When Na2LiCaCl5 [Cmc21] is calculated with r²SCAN+rVV10, the average Bader volume of Na is 10.2 Å³, the average Bader volume of Li is 3.5 Å³, the average Bader volume of Ca is 12.7 Å³ and the average Bader volume of Cl is 34.2 Å³.

We ran r²SCAN+rVV10 on Cm2SnI2 [P-3m1] and found that its magnitude of the Cm spin magnetic moment with spin-orbit coupling is 6.73 Bohr magnetons.